First-principles data

| Formula | Space group | System | Method | Remark | Result |
|---|---|---|---|---|---|
| Al5Ni2Hf | I4/mmm, tetragonal | - | DFT (r2SCAN) | - | magnetic moment per atom 0.00 μ_B/atom |
| ordered InAs0.5P0.5 | P-4m2, tetragonal | - | DFT (r2SCAN) | - | computed electronic band gap 0.52 eV |
| YPtCu | Imm2 | - | r²SCAN+rVV10 | - | formation enthalpy -0.81 eV per atom |
| Pt8BaK3 | R3m, rhombohedral | - | DFT (r2SCAN) | - | B_0 116 GPa |
| ZnNdRbSe3 | Cmcm, orthorhombic | - | DFT (r2SCAN) | 4f moments left out | magnetic moment per atom 0.00 μ_B/atom |
| ordered SrTe0.5S0.5 | R-3m, rhombohedral | - | DFT (r2SCAN) | - | B_0 42 GPa |
| Sc3FeO6 | R-3, rhombohedral | - | hybrid DFT (HSE06) | - | computed electronic band gap 3.73 eV |
| PdMgEu | Pnma, orthorhombic | - | r²SCAN+rVV10 | - | rigidity modulus 24 GPa; Young's modulus of elasticity 62 GPa |
| Li2HfN2 | P-3m1 | - | the study of doping limits (r²SCAN, against HSE06's band edges) | - | n-type doping limit below the conduction band minimum 0.21 eV; E_F − E_V at the p-type doping limit 0.40 eV; higher of the two doping limits, each measured into the gap from its band edge 0.40 eV |
| Pt6ZnSb | Fm-3m | neutral Pt vacancy | r²SCAN with the RPA's correction | - | platinum vacancy energy E_vac with the random-phase approximation (RPA) correction 0.95 eV |
| Mo2ZrO8 | P-3m1, trigonal | (0001) surface | DFT (r2SCAN) | - | surface energy per unit area 0.13 J/m² |
| PrCuGe2 | Cmcm | - | DFT (r2SCAN) | 4f moments left out | magnetic moment per atom 0.00 μ_B/atom |
| PtZn16Tl15Li16S32 | P1, triclinic | - | r²SCANh | the magnetic order is undecided | maximum local magnetic moment 0.50 μ_B; saturation magnetic polarisation J_s 0.01 T |
| Ba2Sb3 | P21/c, monoclinic | - | DFT (r2SCAN) | - | electronic dielectric permittivity ε_el (r2SCAN meta-GGA) 15.36 |
| ZnTiN2 | Pna21 | - | DFT (r2SCAN) | - | ECS flatness 1.018; area-weighted mean surface energy from the Wulff construction 1.89 J/m² |
| Nb2ZnSr3O9 | P-3m1, trigonal | - | DFT (r2SCAN) | - | magnetic moment per atom 0.00 μ_B/atom |
| Sr3Cu4Zn4 | Immm | - | r²SCAN+rVV10 | - | rigidity modulus 16 GPa; Young's modulus of elasticity 43 GPa |
| VPtO4 | Cmmm, orthorhombic | ion: Cu, by: interstitial, directions: 1 | HSE06 (on a learned potential's structures, which DFT didn't relax again where its forces were small, with any size correction from that potential's own relaxations, and in HSE06's lattice) | here with no correction for the supercell's size | copper interstitial migration energy along the most favorable pathway (HSE06) 0.421 eV |
| CuNiCe | C2/m, monoclinic | (20-1) surface | DFT (r2SCAN) | on (20−1), with the saddle 2.03 eV below the gas | r2SCAN E_act for surface dissociation of CO2 (gas-phase initial state) 0.00 eV |
| In2Co3O8 | C2/m, monoclinic | (111) surface | DFT (r2SCAN) | - | surface energy per unit area 1.32 J/m² |
| Ge2As2Se5 | P-3m1 | (0001) surface | band alignment in G0W0 (on r²SCAN's bands) | - | ionization energy (G0W0) 5.46 eV; EA (G0W0) 4.78 eV; G0W0 driving force for photocatalytic hydrogen evolution at pH 7 -0.76 eV; E(O2/H2O) − E_VBM (G0W0, pH 7) 0.20 eV; limiting driving force for water splitting at pH 7 on the most stable surface (G0W0) -0.76 eV |
| AgHg2GaTe4 | I-42m | - | DFT (r2SCAN) | - | volume 33.0 Å³/atom |
| CePbN | P4/nmm, tetragonal | (103) surface | DFT (r2SCAN) | - | surface energy per unit area 0.78 J/m² |
| Al8Sr3 | Immm, orthorhombic | - | DFT (r2SCAN) | - | volume 24.9 Å³/atom |